NdBi2O4Br (P4/mmm, No. 123), V_{Bi}, under the most favorable growth conditions for the defect; r²SCAN with HSE06 band edges; E_f(q = +1, EF = E_VBM): 3.24 eV; E_f(q = 0, EF = E_VBM): 4.18 eV; E_f(q = -3, EF = E_VBM): 7.01 eV
AgZnGaS3 (Cm, No. 8), Ag_{Zn}, under the most favorable growth conditions for the defect; r²SCAN with HSE06 band edges; E_f(q = +1, EF = E_VBM): 1.37 eV; E_f(q = 0, EF = E_VBM): 0.49 eV; E_f(q = -1, EF = E_VBM): 1.02 eV
Ga4AsP3 (P-43m, No. 215), V_{P}, under the most favorable growth conditions for the defect; r²SCAN with HSE06 band edges; E_f(q = -3, EF = E_VBM): 7.36 eV
Ti3W(PO4)6 (R3), O vacancy, site 9b at 0.02 0.82 0.05, in the growth that favours it most; r²SCAN with HSE06 band edges (remark: further charges may be stable); E_f(q = +2, EF = E_VBM): -3.33 eV; E_f(q = +1, EF = E_VBM): -0.66 eV; E_f(q = 0, EF = E_VBM): 2.40 eV
Ge2SeS (P21/m, No. 11), F_{S}, under the most favorable growth conditions for the defect; r²SCAN+rVV10 with HSE06 band edges (remark: further charges may be stable); E_f(q = +1, EF = E_VBM): 0.57 eV; E_f(q = 0, EF = E_VBM): 1.50 eV; E_f(q = -1, EF = E_VBM): 2.33 eV
B-Ta2O5, N_{i}, under the most favorable growth conditions for the defect; r²SCAN with HSE06 band edges; E_f(q = +3, EF = E_VBM): -1.35 eV; E_f(q = +2, EF = E_VBM): 1.09 eV; E_f(q = 0, EF = E_VBM): 5.32 eV; E_f(q = -1, EF = E_VBM): 8.24 eV; E_f(q = -3, EF = E_VBM): 15.40 eV
BaTi5O11 (P21/c, No. 14), F_{O}, site 4e, (x, y, z) = (0.21, 0.57, 0.67), μ limit with the lowest defect E_form; r²SCAN with HSE06 band edges (remark: further charges may be stable); E_f(q = +1, EF = E_VBM): -3.27 eV; E_f(q = 0, EF = E_VBM): 0.41 eV
BaZnAsF (P4/nmm), O on As's site, in the growth that favours it most; r²SCAN with HSE06 band edges; E_f(q = +1, EF = E_VBM): 1.03 eV; E_f(q = 0, EF = E_VBM): 2.02 eV; E_f(q = -1, EF = E_VBM): 3.08 eV